Computed values

Calculations on Ta at the Σ9 (114)[1-10] symmetric tilt grain boundary in bcc W (substituting for W, 4.69 solute atoms per nm²) with LAK + Landauer transport (remark: the same calculation in r2SCAN missed its lab check on pure metals' clean boundaries; may not be converged) yield a specific resistance added to the clean boundary's of -0.1 fΩ m², a specific resistance of 1.44 fΩ m², a mean electron reflection probability of 52.4 % and a Landauer conductance per area of 0.3634 ×10¹⁵ S/m².